At the r2SCAN level, Sn₂PbSi [No. 160] shows a density of states within about 0.2 eV of the Fermi level of 0.090 states/eV per atom.

At the LDA level, Al2Pt [I4/mcm] shows a density of states within about 0.4 eV of the Fermi level of 0.391 states/eV per atom.